crystal  symmetry  case  method  work function Φ [eV]
Nb2Ru6B  Fm-3m  (111) surface, 13.6 Å film  BEEF-vdW  5.16